Computed values

Calculations on SrTa4O8 in Cm with r2SCAN yield a density of 9.59 g/cm³, an energy above competing phases of 17 meV/atom, a cohesive energy of 7.27 eV/atom and a states at Fermi level of 0.12 per eV per atom.
With r2SCAN+U, we obtain for WBO4 in Amm2, orthorhombic a density of 7.39 g/cm³ and an energy above competing phases of 131 meV/atom.
With r2SCAN, we obtain for ScHfN2 in P4/mmm, tetragonal a density of 9.16 g/cm³, an energy above competing phases of -7 meV/atom, a cohesive energy of 7.13 eV/atom and a states at Fermi level of 0.21 per eV per atom.
With rev-vdW-DF2, we obtain for CdTaS2 in P63/mmc, hexagonal a density of 7.21 g/cm³, an energy above competing phases of 57 meV/atom and a states at Fermi level of 0.52 per eV per atom.
With r2SCAN, we obtain for OsSi2 in Cmce, orthorhombic a density of 9.66 g/cm³, an energy above competing phases of -105 meV/atom and a cohesive energy of 6.27 eV/atom. In experiments on OsSi2 (Cmce), the density is 9.66 g/cm³ (orthorhombic).
Calculations on Nb3As2Te2 in R3m, rhombohedral with r2SCAN+rVV10 yield a density of 7.56 g/cm³, an energy above competing phases of 60 meV/atom, a cohesive energy of 5.11 eV/atom and a states at Fermi level of 0.46 per eV per atom.
With r2SCAN+rVV10, we obtain for SrCaCuSi in R3m, rhombohedral a density of 3.15 g/cm³, an energy above competing phases of 67 meV/atom, a cohesive energy of 3.64 eV/atom and a states at Fermi level of 0.55 per eV per atom.
Calculations on Mg2CdTe3 in P3m1 with r2SCAN+rVV10 yield a density of 4.45 g/cm³, an energy above competing phases of 2 meV/atom and a cohesive energy of 2.94 eV/atom.
With r2SCAN+rVV10, we obtain for Ru2TaIn in Fm-3m, cubic a density of 13.16 g/cm³, an energy above competing phases of -100 meV/atom and a cohesive energy of 6.53 eV/atom.
Calculations on Zn2GeP2Se in I-4m2, tetragonal with r2SCAN yield a density of 4.58 g/cm³, an energy above competing phases of 29 meV/atom and a cohesive energy of 3.13 eV/atom.
Calculations on 2H-SiC with r2SCAN yield a density of 3.22 g/cm³, an energy above competing phases of -290 meV/atom and a cohesive energy of 6.43 eV/atom. In experiments on it, the density is 3.2 g/cm³ (2H wurtzite, single crystal, X-ray density, X-ray diffraction). In experiments on SiC (phase not stated), the cohesive energy is 6.34 eV per atom (bulk 3D crystal).
Calculations on TiGe in Pnma with r2SCAN yield a density of 6.27 g/cm³, an energy above competing phases of 36 meV/atom, a cohesive energy of 4.90 eV/atom and a states at Fermi level of 0.22 per eV per atom. In the lab, TiGe (orthorhombic, Pmm2) shows a density of 5.86 g/cm³.